UCr<sub>4</sub>C<sub>4</sub> [I4/m, No. 87] was studied in PBEsol, where its elastic constant C33 equals 381.5 GPa, its elastic constant C44 equals 150.2 GPa, its Poisson's ratio (Hill average) equals 0.272, its longitudinal speed of sound in a polycrystal equals 6.913 km/s, its transverse speed of sound in a polycrystal equals 3.868 km/s and its elastic Debye temperature equals 591.0 K. TiIrCoPt [F-43m, No. 216] was studied in r2SCAN+rVV10, where its density of states within about 0.2 eV of the Fermi level equals 0.882 states/eV per atom, its mean Fermi velocity equals 2.774 10⁵ m/s, its spin polarisation near the Fermi level equals -57.04 % and its largest spin moment on one atom equals 1.882 μB.